Calculated properties

RbMnO4 [Pnma], (001) surface, 11.4 Å film
functional: HSE06
E_surf: 0.10 J m-2

(1 0 0)-oriented monoclinic Al4Cu3Ir4Mo surface [No. 5], t_film = 12.2 Å
functional: PET-OMat-S (machine-learned potential)
E_surf: 2.03 J m-2